Computed values

Task: estimate the r2SCAN+rVV10 result for a surface Ti atom (bonded to 7 Si, and to F and 2 C of the adsorbate; 0.2 Å above the adsorbate-free surface's top heavy atom) beside reacted hexafluorobutadiene (split into C4F3 (on Si and Ti) and 3 × F (on Ti)) on clean C54-TiSi2(001) (at a coverage of 0.64/nm²) (remark: the thin slab distorts; the surface is metastable, as it has a lower form; other products may be lower).
Answer: shortest bond length Ti-Si 2.67 Å, longest bond length Ti-Si 2.91 Å, bond length Ti-F (to the adsorbate) 1.83 Å, shortest bond length Ti-C (to the adsorbate) 2.40 Å and longest bond length Ti-C (to the adsorbate) 2.52 Å